DFT results

| formula | case | functional | remark | Δφ$_{Bn}$ on switching P from pointing toward the electrode to pointing away from it [eV] |
|---|---|---|---|---|
| MFM capacitor at V = 0 (film: Pca21 Hf$_{0.5}$Zr$_{0.5}$O$_{2}$ (001), both electrodes: W (110)) | 8 cation planes thick, ordered alloy, bcc W strained to fit the film, abrupt single-domain model, polarization counted from cubic fluorite, with 1/6 O added for each outermost cation at its top interface, at the top electrode | LDA on r2SCAN+rVV10 geometries | the same calculation in r2SCAN+rVV10 missed its lab check; includes any change in the interface's bonding | -0.24 |
| tetragonal-phase (P4mm) PbTiO$_{3}$(001) with RuO$_{2}$-terminated SrRuO$_{3}$(001) top and bottom contacts shorted together | 17 cation layers, PbO-terminated, -2% biaxial strain, cubic perovskite SrRuO$_{3}$ strained to match the film, abrupt interfaces, single domain | RPBE on r2SCAN+rVV10 geometries | the same calculation in r2SCAN+rVV10 missed its lab check; sensitive to spin; carriers spilled into the film in r2SCAN+rVV10, so barriers and fields reflect a pinned band edge, not the interface; includes any change in the interface's bonding | 1.61 |